Computed values

r2SCAN+rVV10 predicts that the etch step (*As)2(*AsCl)GaCl → the surface without it + GaCl(g) (GaCl leaving; once the site has reacted with 1 Cl2) on bare GaAs(110) (1.35 nm² cell) (remark: a structure isn't fully relaxed; it's only for a move to another site; the saddle may be that of another motion; charges from the smooth valence density) has a Bader charge on the reacting Ga in the TS of 0.76 e.

r2SCAN+rVV10 on rev-vdW-DF2 geometries predicts that an ordered monolayer of the amine C8H19N (R-NH2 → RNH2*, R = octyl) on bare Ta(110) surface (3.72 molecules per nm², 2 per cell) (remark: this kind of calculation missed its lab check; such changes were mostly too negative) has a ΔWF upon coating of -2.71 eV.

rev-vdW-DF2 gives a 3-atom Sn cluster on bare Ge(100), with buckled dimers (p(2×2)) (unreacted with the surface) (remark: the same calculation in r2SCAN+rVV10 missed its lab check; the flat form isn't level) an E(heaped or upright) − E(flat-lying) of 1.58 eV.

r2SCAN+rVV10 on r2SCAN geometries predicts that cleavage through a sheet of interstitial H in the (100) plane of Ga2O3 in C2/m (β-gallia-type structure, axes b < c < a, β = 104°, 11.29 H per nm² or 2 per primitive cell of the plane, neutral cell, cut between atomic planes 1.83 Å apart, with O outermost on both sides) (remark: not checked against measurements; the guests' form in the crystal is probably only metastable) has a change in relaxed cleavage energy per hydrogen atom (energy of segregation from the crystal to the cleaved surface, negative means embrittlement) of -0.92 eV, a relative shift of the relaxed separation work from the pure-crystal value of -92.8 % and a relaxed work of separation W_sep (both surfaces combined) of 0.129 J m⁻².

r2SCAN+rVV10 gives the band of the Si-O stretch of OH bonded to Si and Zn (one mode per cell) at the reacting site after the step Zn-O-H* + Hf(NMe2)4 → Zn-O-Hf(NMe2)3* + HNMe2 (earlier: ZnMe2 binds at O-H and loses Me as CH4, then H2O replaces the grafted group's Me with OH, releasing CH4) on α-cristobalite SiO2(101) with 4.9 single silanols per nm² (1.6 nm² cell) (remark: such values missed their lab check in r2SCAN+rVV10; the product may have lower forms) a harmonic wavenumber of 852 cm^-1 and a harmonic freq. (deuterated, H → D) of 854 cm^-1.

HISS + transition-state theory with a kT/h prefactor predicts that an N dangling bond (backed by two Si) near the interface of Si3N4 on the polar faces of Al0.25Ga0.75N (4.8 Å into the amorphous Si3N4 from interface 2, the N face, (000-1), of Al0.25Ga0.75N against Si3N4, total charge 0, reaction: N-H + H′2 → N-H′ + HH′) (remark: one path at one site in one model; more than one step, with one saddle converged; HSE06 and r2SCAN have different tops; not checked against measurements) has an order of magnitude, log10(k/s⁻¹), of the forward rate with zero-point vibrational energy correction at 125 °C of 0.7, an order of magnitude, log10(k/s⁻¹), of the forward rate with zero-point vibrational energy correction at 400 °C of 5.9, a base-10 logarithm of the reverse rate constant (s⁻¹) including zero-point energy at 125 °C of 0.7 and a base-10 logarithm of the reverse rate constant (s⁻¹) including zero-point energy at 400 °C of 5.9.

HSE06 on r2SCAN geometries predicts that a Ga atom (bonded to 4 O at 1.81 to 1.88 Å) in amorphous phase of In-Ga-Zn-O with 1:1:2 cation stoichiometry (defect-free, quenched sample 7) (remark: such values missed their lab check; a learned potential made the glass) has a quadrupole interaction constant C_Q of the ⁷¹Ga nucleus of -8.1 MHz.

HSE06 ΔSCF on r2SCAN geometries gives the Ca_Zr–Cl_O pair in baddeleyite (ZrO2) (charge -1, on the O site with 3 Zr at 2.05 to 2.16 Å, atom: Ca with 6 O at 2.21 to 2.44 Å and 1 Cl at 2.66 Å, part of the defect) (remark: such values missed their lab check, which had only other elements) a Ca 2p core-level shift with respect to Ca_Zr in the -2 charge state of 0.53 eV.

r2SCAN ΔSCF on r2SCAN+rVV10 geometries gives a C atom (bonded to 3 H and C; one of 5 alike) of intact adsorbed Ta(OEt)5 on hydroxylated α-Al2O3(0001), with 15.3 bridging OH per nm² (coverage 0.73 per nm²) (remark: not checked against measurements) a core-level C 1s binding-energy shift (relative to C bonded to 3 H and C in gaseous Ta(OEt)5) of -0.88 eV, an initial-state part of the C 1s shift (relative to C bonded to 3 H and C in gaseous Ta(OEt)5) of -0.09 eV and a final-state (screening) part of the C 1s shift (relative to C bonded to 3 H and C in gaseous Ta(OEt)5) of -0.79 eV.

optB88-vdW//rev-vdW-DF2 predicts that Al(CH3)2Cl adsorbed on Al/Ir-terminated IrAl(110) precovered with 3.9 Al per nm² (1.02 nm² cell) (remark: the same calculation in rev-vdW-DF2 missed its lab check on clean surfaces; it may split as it lands) has an energy of adsorption (negative = exothermic) of -1.83 eV and a change in adsorption energy relative to the clean surface (positive = weaker binding) of 0.04 eV.

rev-vdW-DF2 predicts that H loss from cyclo[C(CH3)CCCHCH(O)]* to the surface, giving cyclo[C(CH2)CCCHCH(O)]* + H*, on Ir(100) has a transition-state C–H bond length for the bond being broken of 1.53 angstrom, a magnitude of the TS imaginary frequency with the slab atoms held fixed of 943 cm^-1, a q_Bader(ads) at the TS of -0.91 e and a zero-point energy correction to the forward activation energy of -0.16 eV.

r2SCAN+rVV10 predicts that a C atom (bonded to 3 H and N; one of 2 alike) of intact adsorbed HNMe2 on adsorbate-free cubic-phase TaN(100) with structural distortion (coverage 0.65 per nm²) (remark: the thin slab distorts; the surface is metastable, as it has a lower form) has an interatomic distance between bonded C and H atoms of 1.09 angstrom, an interatomic distance between bonded C and N atoms of 1.47 angstrom and a vertical offset Δz from the highest non-H atom of the pre-adsorption surface of 2.3 angstrom.